Calculated properties

Formula, Symmetry, Functional, Remark, Formation energy from the elements [eV per atom]
rhombohedral InGa4AsSb4, R3m, PET-OMat-S (machine-learned potential), -, -0.13
monoclinic ordered Hf0.25Ti0.75Si, Pm, GGA-PBEsol, doubtful: it includes the strain energy of another functional's geometry, -0.84
rhombohedral AsGaSe2Te, R3m, GGA-PBEsol, doubtful: it includes the strain energy of another functional's geometry, -0.19
rhombohedral Hf4VCN4, R3m, DFT-LDA, doubtful: it includes the strain energy of another functional's geometry, -1.76
tetragonal ZrPdAuIn, P4mm, PET-OMat-S (machine-learned potential), -, -0.52
Nb2S3Se, P3m1, GGA-PBE, doubtful: it includes the strain energy of another functional's geometry, -1.00
orthorhombic InAuS, Pma2, rVV10, -, -0.14
monoclinic AuIn3, C2/m, PET-OMat-S (machine-learned potential), doubtful, -0.11